Simulation summary

When triclinic manganese(III) oxyhydroxide (P1, #1) is calculated with r2SCAN+U, the energy of formation is -1.7 eV per atom. Measurements on MnO(OH) (monoclinic, P21/c) find a formation enthalpy of -577 kJ/mol (298 K).
When tetragonal Fe$_3$V (P4/mmm, #123) is calculated with r2SCAN, the energy of formation is -0.1 eV per atom.
When hexagonal MoVC$_2$ (P6$_3$/mmc, #194) is calculated with PBE, the energy of formation is -0.3 eV per atom.
When K3TiS4 (Pmm2) is calculated with r2SCAN+rVV10, the energy of formation is -1.5 eV per atom.
We ran r2SCANh on tetragonal sodium manganese dioxide (I4$_1$/amd, #141) and found that its energy of formation is -1.9 eV per atom.
When hexagonal IrW$_2$B$_7$ (P$\bar{6}$m2, #187) is calculated with r2SCAN, the energy of formation is -0.3 eV per atom.
When hexagonal AlTaTi$_2$C$_2$ (P6$_3$/mmc, #194) is calculated with r2SCAN, the energy of formation is -0.8 eV per atom.
When orthorhombic NiScB$_2$ (Pnma, #62) is calculated with PBE, the energy of formation is -0.6 eV per atom.
We ran r2SCAN on Na6Ga5As5O3 (R3m) and found that its energy of formation is -1.0 eV per atom.
We ran r2SCAN+rVV10 on rhombohedral Lu$_2$NaRbO$_4$ (R$\bar{3}$m, #166) and found that its energy of formation is -3.1 eV per atom.
We ran r2SCAN+rVV10 on monoclinic Mo$_3$W$_2$S$_{10}$ (Cm, #8) and found that its energy of formation is -1.0 eV per atom.
We ran HSE06 on hexagonal LuPbTlF$_6$ (P$\bar{6}$, #174) and found that its energy of formation is -3.0 eV per atom.
When Cu2GeTe3 (Cc) is calculated with r2SCAN+rVV10, the energy of formation is -0.1 eV per atom. In the lab, Cu2GeTe3 (phase not stated) shows a formation enthalpy of -92 kJ/mol (298 K, EMF).
We ran r2SCAN+rVV10 on monoclinic TaPbO$_4$ (P2/c, #13) and found that its energy of formation is -2.3 eV per atom.
We ran HSE06 on orthorhombic TiNaCsO$_3$ (Cmcm, #63) and found that its energy of formation is -2.5 eV per atom.
We ran r2SCAN+rVV10 on tetragonal SnKRbI$_6$ (I$\bar{4}$, #82) and found that its energy of formation is -1.0 eV per atom.
When trigonal PbAgI$_3$ (P$\bar{3}$1m, #162) is calculated with r2SCAN+rVV10, the energy of formation is -0.5 eV per atom.
When SmAg2Sn2 (I4/mmm) is calculated with r2SCAN, the energy of formation is -0.4 eV per atom.
We ran r2SCAN on tetragonal Zr$_3$Ge$_2$Sb$_4$ (P4/nmm, #129) (non-spin-polarized) and found that its energy of formation is -0.6 eV per atom.
When orthorhombic silicon (Cmmm, #65) (non-spin-polarized) is calculated with r2SCAN, the energy of formation is 0.1 eV per atom.
When tetragonal Mn$_2$CuPN$_4$ (I$\bar{4}$2m, #121) is calculated with r2SCAN, the energy of formation is -0.4 eV per atom.
We ran r2SCAN on orthorhombic Co$_5$LaAs$_3$ (Cmcm, #63) and found that its energy of formation is -0.4 eV per atom.
When hexagonal AlFe$_3$TiSc (P6$_3$mc, #186) is calculated with r2SCAN, the energy of formation is -0.3 eV per atom.
We ran r2SCAN+U on BaPaUO6 (P212121) and found that its energy of formation is -3.7 eV per atom.
When orthorhombic HgAg$_3$CsTe$_3$ (Cmme, #67) is calculated with r2SCAN+rVV10, the energy of formation is -0.4 eV per atom.
We ran r2SCAN on orthorhombic PdCs$_3$Sb (Cmcm, #63) and found that its energy of formation is -0.4 eV per atom.
We ran r2SCAN on hexagonal Cu$_3$Mn$_3$AsP$_2$ (P$\bar{6}$2m, #189) and found that its energy of formation is -0.3 eV per atom.
When Na5CoO4F2 (P-1) is calculated with HSE06, the energy of formation is -1.7 eV per atom.
We ran r2SCAN on cubic RuTa$_3$ (Pm$\bar{3}$n, #223) and found that its energy of formation is -0.3 eV per atom.
We ran r2SCAN on trigonal Nb$_4$Ta$_3$B$_2$C$_6$ (P$\bar{3}$m1, #164) and found that its energy of formation is -0.7 eV per atom.
We ran PBE on hexagonal BaLiSb (P$\bar{6}$m2, #187) and found that its energy of formation is -0.9 eV per atom.
We ran HSEsol on hexagonal BiAgCs$_2$ (P6$_3$/mmc, #194) and found that its energy of formation is -0.3 eV per atom.